- 4H-SiC(0001) surface with each topmost Si atom terminated by one H atom, etch step (*C)3Si• + SF6(g) → (*C)3SiF + SF5(g) (the dangling bond taking F from SF6), cell area 0.98 nm²: r2SCAN+rVV10 (remark: not checked against measurements; on the hexagonally stacked one of this polytype's two terraces) binding energy of the reactant to the surface (negative if bound) -0.15 eV, ΔE_rxn with reactants and products at infinite separation -2.35 eV, final-state energy relative to the separated reactants (products still adsorbed) -2.61 eV, energy required to desorb the volatile reaction product 0.26 eV
- Si(111):H (1 H per top Si), etch step (*Si)2SiBr2 + HBr(g) → (*Si)SiBr3 + *SiH (HBr breaking the Si-Si back bond; once the site has reacted with 1 HBr), cell area 1.15 nm²: HSE06-D3(BJ)//r2SCAN+rVV10 (remark: not checked against measurements) binding energy of the reactant to the surface (negative if bound) -0.30 eV, ΔE_rxn (separated reactants → product, best site found) -0.33 eV
- GaN (0001) growth surface, 2×2, with N adatoms and H surface coverage, reaction NH2(g) + H* → NH3(g) (abstraction by a radical) at a surface N adatom, 1.05 nm² supercell: r2SCAN+rVV10 (remark: not checked against measurements; the surface has already gained unpaired spins) binding energy before reaction (negative if bound) -1.75 eV
- Cl-terminated Ge(001)-(2×1) except at the reaction site, reaction H2O(g) → OH* + H* (dissociative adsorption) at the two atoms of one dimer (bare Ge and bare Ge), 2.56 nm² supercell: RPBE//r2SCAN+rVV10 (remark: not checked against measurements) binding energy before reaction (negative if bound) -0.68 eV, overall reaction energy, from the separated reactants to the product -0.69 eV
- amorphous HfOF2, ligand transfer F* + Al(CH3)3 → CH3* + AlF(CH3)2, which hands CH3 to a top Hf atom (originally bonded to 6 F), 1.39 nm² cell: RPBE//r2SCAN+rVV10 (remark: not checked against measurements; one site of one small amorphous model) initial-state adsorption energy E_ads (negative values indicate binding) 0.03 eV, ΔE (separated reactants → separated products) 0.33 eV, E(adsorbed products) − E(separated reactants) -0.65 eV, reaction energy of the product desorption step 0.98 eV
- α-Al2O3(0001) slab with a fluorinated surface holding 15.3 F per nm², ligand transfer F* + SnCl4 → Cl* + SnFCl3, which hands Cl to a top Al atom (originally bonded to 3 O and 3 F), 1.37 nm² supercell: RPBE//r2SCAN+rVV10 (remark: not checked against measurements) initial-state adsorption energy E_ads (negative values indicate binding) 0.20 eV, net reaction energy including product desorption, relative to the separated reactants, for the lowest-energy surface form found 1.60 eV
- adsorbate-free InSb(110), reaction H2O(g) → OH* + H* (dissociative adsorption; OH goes to the In atom and H to the Sb atom) at two bonded surface atoms (bare In and bare Sb), 1.80 nm² supercell: RPBE//r2SCAN+rVV10 (remark: not checked against measurements) binding energy before reaction (negative if bound) -0.33 eV, overall reaction energy, from the separated reactants to the product 0.74 eV
- amorphous SiO2 containing 1.4 free OH per nm², ligand transfer O* + COF2 → O-COF* + F*, which hands F to a top Si atom (originally bonded to 4 O), 1.45 nm² supercell: rev-vdW-DF2//r2SCAN+rVV10 (remark: not checked against measurements; one patch of a glass that a learned potential made; the site is in a strained three-membered ring; the surface is metastable, as it has a lower form) initial-state adsorption energy E_ads (negative values indicate binding) -0.30 eV, reaction energy ΔEr from the isolated reactants to the product -1.98 eV
- bare GaAs(111)A(2×2) slab, reaction GaCl3(g) → GaCl2* + Cl* (dissociative adsorption; GaCl2 goes to the As atom and Cl to the Ga atom) at two bonded surface atoms (bare Ga and bare As), 1.66 nm² supercell: ωB97M-V//r2SCAN+rVV10 (remark: not checked against measurements) binding energy before reaction (negative if bound) -1.82 eV, reaction energy ΔE, separated reactants → product, at the most favorable site found 0.21 eV
- Al(111) surface, no adsorbates or surface termination groups, reaction Ti(NMe2)4 → Ti(NMe2)3* + NMe2* (dissociative adsorption), 1.10 nm² supercell: r2SCAN+rVV10 (remark: not checked against measurements) binding energy before reaction (negative if bound) -1.31 eV, overall reaction energy, from the separated reactants to the product -1.03 eV
- adsorbate-free GaSb(110), reaction Sb(CH3)3(g) → Sb(CH3)2* + CH3* (dissociative adsorption; Sb(CH3)2 goes to the Sb atom and CH3 to the Ga atom) at two bonded surface atoms (bare Ga and bare Sb), 1.58 nm² supercell: RPBE//r2SCAN+rVV10 (remark: not checked against measurements) binding energy before reaction (negative if bound) -0.11 eV, overall reaction energy, from the separated reactants to the product -0.26 eV
- fluorinated monoclinic ZrO2(-111) (F: 18.0 nm⁻²), etch step HBr(g) → Br (on 1 Zr) + H (on 1 O), with the surface's Zr-F and Zr-F formed, and O-Zr and Zr-F parted (HBr splitting its H-Br bond, starting over Zr and O), cell area 1.33 nm²: r2SCAN+rVV10 (remark: not checked against measurements; the surface is metastable, as it has a lower form) binding energy of the reactant to the surface (negative if bound) -0.36 eV, energy of the product state with respect to the non-interacting reactants 0.45 eV
- fluorinated monoclinic HfO2(-111), with 18.3 F per nm², ligand transfer F* + SiH4 → H* + SiH3F, which hands H to a top Hf atom (originally bonded to 5 F and 3 O), 1.31 nm² cell: HSE06-D3(BJ)//r2SCAN+rVV10 (remark: not checked against measurements; the starting site has a lower form; the surface is metastable, as it has a lower form) initial-state adsorption energy E_ads (negative values indicate binding) -0.34 eV, E(adsorbed products) − E(separated reactants) 0.67 eV, net reaction energy including product desorption, relative to the separated reactants, for the lowest-energy surface form found 0.52 eV
- (2×1) phase of Cl-covered Ge(001), reaction Si2H6(g) + Cl* → SiH3* + SiH3Cl(g) (exchange with a surface group; the two bonds swap partners) at a surface Sn atom next to Ge, 2.56 nm² supercell: RPBE//r2SCAN+rVV10 (remark: not checked against measurements) binding energy before reaction (negative if bound) 0.60 eV, energy of the separated products relative to the separated reactants -0.52 eV, reaction energy excluding product desorption (separated reactants to adsorbed products) 0.40 eV, E_des (product) -0.92 eV
- clean InAs(110), reaction H2S → SH* + H* (dissociative adsorption), 1.57 nm² supercell: rev-vdW-DF2//r2SCAN+rVV10 (remark: not checked against measurements) binding energy before reaction (negative if bound) -0.69 eV, overall reaction energy, from the separated reactants to the product 0.05 eV, reaction energy ΔE, separated reactants → product, at the most favorable site found -0.68 eV
- clean AlN(10-10) slab, reaction PH3(g) → PH2* + H* (dissociative adsorption; PH2 goes to the Al atom and H to the N atom) at two top atoms that face each other across a trough (bare Al and bare N), cell area 1.23 nm²: RPBE//r2SCAN+rVV10 (remark: not checked against measurements) initial-state adsorption energy ΔE_ads (negative if energetically favourable) -0.59 eV, ΔE from reactants at infinite separation to product -1.31 eV
- amorphous Si3N4 with 4.3 NH2 and 4.3 NH per nm², etch step (*N)2SiF2 + HF(g) → (*N)SiF3 + *NH (HF breaking the Si-N back bond, with a neighbouring group of the surface as the proton's relay; once the site has reacted with 1 HF), at the Si that starts bonded to F at 1.59, F at 1.61, N at 1.73 and N at 1.75 Å, whose 1.73 Å bond breaks, 1.16 nm² cell: r2SCAN+rVV10 (remark: not checked against measurements; a proton is already shared or passed in the adsorbed state; one patch of a glass that a learned potential made; one site of one small amorphous model; the surface is metastable, as it has a lower form) binding energy of the reactant to the surface (negative if bound) -0.74 eV
- bare TiN(111) with Ti as the outermost layer, etch step CH3Cl(g) → CH3 (on 3 Ti) + Cl (on 3 Ti) (CH3Cl breaking its C-Cl bond), 0.93 nm² supercell: RPBE//r2SCAN+rVV10 (remark: not checked against measurements; its electronic state is in doubt; r2SCAN+rVV10's magnetism here may be an artefact) initial-state adsorption energy E_ads (negative values indicate binding) -0.15 eV, reaction energy ΔEr from the isolated reactants to the product -3.57 eV
- Si0.5Ge0.5(100) 2×1 with a single H bonded to each dimer atom, etch step H2O2(g) → H2O (near the surface, with no covalent bond to it) + O (on its neighbour Si and a further Si), with the surface's Si-Si parted (the first reaction of H2O2 near the Ge-Si back bond of (*Si)2(*SiH)GeH), near the site: one Si atom starts bonded to Si at 2.35, Ge at 2.38, Ge at 2.40, Ge at 2.41 Å, 1.22 nm² cell: HSE06-D3(BJ)//r2SCAN+rVV10 with a ωB97M-V cluster correction (remark: not checked against measurements; one random arrangement of the alloy) initial-state adsorption energy E_ads (negative values indicate binding) -0.26 eV, reaction energy ΔEr from the isolated reactants to the product -5.20 eV
- hydroxylated rutile SnO2 (110) surface with terminal and bridging OH densities of 4.7 and 4.7 nm⁻² respectively, reaction O-H* + In(acac)3 → O-In(acac)2* + Hacac (first ligand exchange), 1.29 nm² supercell: HSE06-D3(BJ)//r2SCAN+rVV10 (remark: not checked against measurements; sensitive to the slab's thickness) binding energy before reaction (negative if bound) -1.57 eV, energy of the separated products relative to the separated reactants -0.76 eV, ΔE_rxn from the separated reactants to the separated products, at the most favourable site found -1.04 eV, reaction energy excluding product desorption (separated reactants to adsorbed products) -1.47 eV, E_des (product) 0.71 eV
- adsorbate-free InN(10-10), reaction CBr4(g) → CBr3* + Br* (dissociative adsorption; CBr3 goes to the In atom and Br to the N atom) at two bonded surface atoms (bare In and bare N), 1.61 nm² supercell: r2SCAN+rVV10 (remark: not checked against measurements) binding energy before reaction (negative if bound) -1.29 eV, overall reaction energy, from the separated reactants to the product -2.04 eV
- NiCl2(10-14), ligand transfer Cl* + CH3COOH → CH3COO* + HCl, which hands CH3COO to a top Ni atom (originally bonded to 5 Cl), 1.44 nm² cell: ωB97M-V//r2SCAN+rVV10 (remark: not checked against measurements) initial-state adsorption energy E_ads (negative values indicate binding) -1.02 eV, ΔE (separated reactants → separated products) 0.22 eV, E(adsorbed products) − E(separated reactants) 0.06 eV, reaction energy of the product desorption step 0.17 eV
- LiF (100) surface, ligand transfer F* + SiI4 → I* + SiFI3, which hands I to a top Li atom (originally bonded to 5 F), 1.18 nm² supercell: ωB97M-V//r2SCAN+rVV10 (remark: not checked against measurements) initial-state adsorption energy E_ads (negative values indicate binding) -0.52 eV, E(adsorbed products) − E(separated reactants) 0.23 eV, net reaction energy including product desorption, relative to the separated reactants, for the lowest-energy surface form found -0.16 eV
- O(2×2)/Ir(111) with O at a quarter of a monolayer in fcc sites, reaction Ru(EtCp)2 → Ru(EtCp)* + EtCp* (dissociative adsorption), 1.02 nm² supercell: rev-vdW-DF2//r2SCAN+rVV10 (remark: not checked against measurements) binding energy before reaction (negative if bound) -1.38 eV, overall reaction energy, from the separated reactants to the product -1.05 eV, reaction energy ΔE, separated reactants → product, at the most favorable site found -1.52 eV
- clean bixbyite-type Y2O3(111), etch step SOCl2(g) → Cl (on 3 Y) + SOCl (on 1 O and 1 Y) (SOCl2 breaking its S-Cl bond), cell area 1.94 nm²: r2SCAN+rVV10 (remark: not checked against measurements) binding energy of the reactant to the surface (negative if bound) -1.23 eV, energy of the product state with respect to the non-interacting reactants -4.10 eV
- hydroxylated anatase TiO2(001), with 4.7 terminal OH per nm², reaction (O)2Ti(NMe2)2* + H2O → (O)2Ti(NMe2)(OH)* + HNMe2 (co-reactant's ligand exchange; following O-H* + Ti(NMe2)4 → O-Ti(NMe2)3* + HNMe2 and then O-H* + O-Ti(NMe2)3* → (O)2Ti(NMe2)2* + HNMe2; the grafted Ti is bonded to two O of the surface), 1.28 nm² cell: r2SCAN+rVV10 (remark: not checked against measurements; other bonds change too; the starting fragment isn't quite the equation's) binding energy before reaction (negative if bound) -1.03 eV
- bare Ag(111), reaction CoCp(CO)2 → Co(C5H5)(CO)* + CO* (dissociative adsorption), 1.15 nm² cell: r2SCAN+rVV10 (remark: not checked against measurements) binding energy before reaction (negative if bound) -0.79 eV, overall reaction energy, from the separated reactants to the product -0.20 eV, reaction energy ΔE, separated reactants → product, at the most favorable site found -0.29 eV
- bare InP(111)A(2×2) slab, reaction Si2H6(g) → SiH3* + SiH3* (dissociative adsorption; SiH3 goes to the In atom and SiH3 to the P atom) at two bonded surface atoms (bare In and bare P), 1.80 nm² supercell: rev-vdW-DF2//r2SCAN+rVV10 (remark: not checked against measurements) binding energy before reaction (negative if bound) -0.34 eV, overall reaction energy, from the separated reactants to the product -0.36 eV